DFT results

crystal & space group & theory & remark & E$_{form}$ [eV atom⁻¹] \\
\hline
C1 Ge8 Si7 & R3m, #160 & DFT-r2SCAN & - & 0.18 \\
Cu2HgGeS3Se & Cm & DFT-PBEsol & - & -0.31 \\
LiIn2AsTe2 & I-4m2 & DFT-r2SCAN & - & -0.64 \\
ordered In$_{0.25}$Ga$_{0.75}$N & R3m, #160 & r²SCAN+D3(BJ)-ATM & - & -0.48 \\
MgAgInTe3 & Cm & DFT-r2SCAN & - & -0.59 \\
scandium hafnium tantalum oxide Sc$_2$HfTaO & P4/mmm, #123 & LAK & doubtful: it includes the strain energy of another functional's geometry & -1.10 \\
InAl4P5 & Imm2 & DFT-r2SCAN & - & -0.67 \\
SnGe4 & Imma & DFT-r2SCAN & - & 0.05 \\